Calculated properties

HfCl$_{4}$ adsorbate on hydroxylated α-phase Al$_{2}$O$_{3}$(1$\bar{1}$02) with surface densities of 4.1 nm⁻² terminal OH and 4.1 nm⁻² bridging OH, coverage 0.82 per nm², intact
functional: r2SCAN+rVV10
remark: a bond of the surface opens
shortest bond from adsorbate Cl to surface Al: 2.29 Å
shortest bond from adsorbate Hf to surface O: 2.18 Å
shortest hydrogen bond (O-H···Cl, from the surface's H to the acceptor): 2.27 Å
largest change in Hf-Cl bond length on adsorption: 0.308 Å